First-principles data

DFT (PBEsol) run on Ba5Rh2Au (Fmmm) finished: near-Fermi-level density of states (DOS, window half-width ≈ 0.4 eV) = 0.656 states/eV per atom
DFT-LDA run on PdAgF4 (C2/c), Cl substituting for F (2-fold site), 1 in 16 finished: near-Fermi-level density of states (DOS, window half-width ≈ 0.4 eV) = 0.520 states/eV per atom
DFT (PBEsol) run on BiLa4As2Te (P2/m) finished: near-Fermi-level density of states (DOS, window half-width ≈ 0.4 eV) = 0.342 states/eV per atom
HSE12 run on Pt3Co (Pm-3m), vanadium substituting for Co, 1 in every 8 substituted finished: near-Fermi-level density of states (DOS, window half-width ≈ 0.4 eV) = 0.443 states/eV per atom, spin polarisation in the vicinity of the Fermi level = -4.41 %, total spin moment ms of the cell = 27.36 μB, maximum site-projected spin moment = 2.564 μB
DFT-LDA run on Pt5W (R32), neutral W_Pt defect (next to 9 Pt and 3 W), 24-atom supercell finished: near-Fermi-level density of states (DOS, window half-width ≈ 0.4 eV) = 0.906 states/eV per atom
rev-vdW-DF2 run on Ga2Cu2ScMg (P-3m1), Au_Cu defect, 1 in every 12 substituted finished: near-Fermi-level density of states (DOS, window half-width ≈ 0.4 eV) = 0.425 states/eV per atom
DFT (PBEsol) run on AgAu5Pd2 (Pbam) finished: near-Fermi-level density of states (DOS, window half-width ≈ 0.4 eV) = 0.365 states/eV per atom
DFT (PBEsol) run on Yb2MnSe4 (I41/amd), Cr substituting for Mn, 1 in 4 (remark: doubtful) finished: near-Fermi-level density of states (DOS, window half-width ≈ 0.4 eV) = 2.596 states/eV per atom, spin polarisation in the vicinity of the Fermi level = 62.88 %, total spin moment ms of the cell = 11 μB
DFT (PBEsol) run on CoV2 (I4/mcm) finished: near-Fermi-level density of states (DOS, window half-width ≈ 0.4 eV) = 1.181 states/eV per atom, maximum phonon frequency at Γ (simulation cell) = 395.2 cm⁻¹
DFT (PBEsol) run on CoAgCu4 (P4mm), neutral Co vacancy, 54-atom cell finished: near-Fermi-level density of states (DOS, window half-width ≈ 0.4 eV) = 0.588 states/eV per atom, spin polarisation in the vicinity of the Fermi level = -46.23 %, total spin moment ms of the cell = 12.19 μB, maximum site-projected spin moment = 1.578 μB
rVV10 run on 1T-NbS2 (P-3m1) finished: near-Fermi-level density of states (DOS, window half-width ≈ 0.4 eV) = 0.556 states/eV per atom
DFT (PBEsol) run on AuCaBa2 (R3m), Rb_Ba defect (12-fold site), 7.14% Rb substitution finished: near-Fermi-level density of states (DOS, window half-width ≈ 0.4 eV) = 1.057 states/eV per atom
r²SCAN+rVV10 run on Ti6NO (R-3), neutral Ti vacancy, 32-atom cell finished: near-Fermi-level density of states (DOS, window half-width ≈ 0.4 eV) = 0.729 states/eV per atom
r²SCAN+SOC run on Nb12Ti2Ta (I4/m) finished: near-Fermi-level density of states (DOS, window half-width ≈ 0.4 eV) = 1.397 states/eV per atom, ΔE_mix vs. I4/m TiNb4 and I4/m TaNb4 = 0.668 meV/atom
DFT-LDA run on Pt2TaHfSi2 (Pmn21) finished: near-Fermi-level density of states (DOS, window half-width ≈ 0.4 eV) = 0.441 states/eV per atom, ΔE_mix vs. Pnma HfPtSi and Pnma TaPtSi = 4.661 meV/atom
DFT (PBEsol) run on CaYAgCu (F-43m), Pb substituting for Ag, 1 in 8 finished: near-Fermi-level density of states (DOS, window half-width ≈ 0.4 eV) = 0.660 states/eV per atom